{"formula": "Ca and Ta co-doped wurtzite GaN (25% and 12.5% of cation sites, respectively)", "case": "fully relaxed, single Ga30Ca12Ta6N48 SQS, single domain", "xc": "r²SCAN", "remark": "not checked against measurements", "C11 [GPa]": 210, "C12 [GPa]": 99, "C13 [GPa]": 87, "C33 [GPa]": 152, "C44 [GPa]": 44}
{"formula": "adsorbed tungsten cluster of 2 atoms on clean distorted cubic TaN(100)", "xc": "GGA-PBEsol", "remark": "a soft, vacancy-free slab, unlike the real crystal; the same calculation in r2SCAN+rVV10 missed its lab check; reactions weren't searched for, so a lower one may exist", "energy difference E(surface bonds broken) − E(lowest intact form) [eV]": -0.56}
{"formula": "Al(C2H5)3* dissociation to Al(C2H5)2* and C2H5* on the Al-terminated RuAl(100) surface at a precoverage of 22.3 Ru nm⁻²", "case": "lateral cell area: 1.07 nm²", "xc": "RPBE//rev-vdW-DF2", "remark": "the program warned about an electronic state; the layer is metastable; no saddle, as the path falls straight to the products; a reactant or product has no intact minimum; further bonds break past the saddle", "highest energy on the proposed pathway, relative to the vapor-phase reactant [eV]": -1.91}
{"formula": "VOCl3 + SiH2 → VO(SiH2Cl)Cl2 (insertion, gas phase)", "xc": "ωB97X-D3(BJ)", "entropy of activation at 298 K with respect to the free reactants (singlet channel, 1 bar standard state) [J/(mol K)]": -140.8, "ΔE_ZPE (singlet TS minus separated reactants) [kJ mol⁻¹]": 8.4}